First-principles data

r²SCAN predicts that W substituting for Mo in Nb2MoSi2 in P4/mbm (1 in 6) has an energy of substitution of 0.30 eV.

GGA-PBEsol predicts that a tellurium substitutional on cadmium in wurtzite CdS in P63mc (on 1 of 24 sublattice sites) has an energy of substitution of 2.98 eV.

HSE predicts that a gold substitutional on silicon in β-ZrSi (on 1 of 12 sublattice sites) has an energy of substitution of 1.01 eV.

r2SCAN+SOC predicts that Ga substituting for Si in CaPd2GeSi in I4mm (1 in 5) (remark: doubtful: it includes the strain energy of another functional's geometry) has an energy of substitution of 0.12 eV.

HSE predicts that an aluminum substitutional on tin in Sn4Rh4Ba3 in I-42m (on 1 of 12 sublattice sites) (remark: doubtful: it includes the strain energy of another functional's geometry) has an energy of substitution of 0.29 eV.

HSE gives Al substituting for Si in MgSnSi2O7 in C2 (1 in 6) (remark: doubtful: it includes the strain energy of another functional's geometry) an energy of substitution of 2.75 eV.

GGA-PBEsol predicts that a nickel substitutional on iron in Co2FeW in P4/mmm (on 1 of 8 sublattice sites) (remark: doubtful: the cells may be in different spin or electronic states, so their differences needn't come from the stated change) has an energy of substitution of -0.01 eV.

r²SCAN predicts that Zr substituting for Ti (3-fold site) in Ti2MoC2Si in P63mc (1 in 16) has an energy of substitution of 0.35 eV.

r2SCAN+SOC gives Zr substituting for Sc in ScPdIn5 in P4/mmm (1 in 4) (remark: doubtful: it includes the strain energy of another functional's geometry) an energy of substitution of 0.54 eV.

optB88-vdW gives a tellurium substitutional on phosphorus (site 3 of 4) in ordered InP0.5As0.5 in P3m1 (on 1 of 12 sublattice sites) (remark: doubtful: it includes the strain energy of another functional's geometry) an energy of substitution of 0.46 eV.

r2SCAN+D3(BJ)-ATM gives a lithium substitutional on magnesium in MgO2 in Pa-3 (on 1 of 16 sublattice sites) an energy of substitution of 3.65 eV.

r2SCAN+rVV10+SOC gives an iodine substitutional on selenium (site 2 of 3) in Sn3HfS5Se3 in Cm (on 1 of 6 sublattice sites) (remark: doubtful: it includes the strain energy of another functional's geometry) an energy of substitution of -0.02 eV.

PET-OMat-S (machine-learned potential) gives a germanium substitutional on indium in Bi2InCu2Se2O4 in I4/mmm (on 1 of 4 sublattice sites) (remark: doubtful: it includes the strain energy of another functional's geometry) an energy of substitution of 0.88 eV.

SevenNet-0 (machine-learned potential) predicts that a chromium substitutional on titanium (12-fold site) in Ti5Te4 in I4/m (on 1 of 15 sublattice sites) has an energy of substitution of 0.69 eV.

GGA-PBEsol gives a tellurium substitutional on arsenic in Cu3Fr3As2 in R-3m (on 1 of 8 sublattice sites) (remark: doubtful) an energy of substitution of 0.07 eV.

SevenNet-l3i5 (machine-learned potential) predicts that a cadmium substitutional on gallium in GaCr3N in R-3m (on 1 of 7 sublattice sites) has an energy of substitution of 0.55 eV.

GGA-PBEsol predicts that an indium substitutional on zinc (site 2 of 2) in Zn2HgTe3 in Cc (on 1 of 12 sublattice sites) has an energy of substitution of 0.99 eV.

GGA-PBEsol predicts that a lutetium substitutional on magnesium (4-fold site) in Mg3BN3 in P4/mmm (on 1 of 12 sublattice sites) has an energy of substitution of -1.23 eV.

r2SCAN+D3(BJ) predicts that a ruthenium substitutional on indium in cubic InAs in F-43m (on 1 of 16 sublattice sites) has an energy of substitution of 2.23 eV.

r2SCAN+rVV10 gives a silver substitutional on titanium (6-fold site) in NiTi2 in Fd-3m (on 1 of 16 sublattice sites) an energy of substitution of 1.31 eV.

SevenNet-l3i5 (machine-learned potential) predicts that a nitrogen substitutional on carbon (site 1 of 3) in Ge2Si3C3 in Pm (on 1 of 12 sublattice sites) has an energy of substitution of 0.20 eV.

r2SCAN+rVV10 predicts that an osmium substitutional on ruthenium (site 2 of 2) in RuMg3O6 in R-3 (on 1 of 4 sublattice sites) (remark: doubtful: it includes the strain energy of another functional's geometry) has an energy of substitution of -1.82 eV.

HSE predicts that a phosphorus substitutional on tin (site 5 of 5) in Sn5Ge3Si4 in Pm (on 1 of 10 sublattice sites) has an energy of substitution of 0.23 eV.

r²SCAN gives a sulfur substitutional on arsenic (site 5 of 6) in In7As6Sb in P1 (on 1 of 12 sublattice sites) (remark: doubtful) an energy of substitution of 0.01 eV.